{"formula": "Mg2ScCu", "sg": "P4mm", "xc": "r2SCAN meta-GGA", "enthalpy of formation [eV/atom]": -0.12}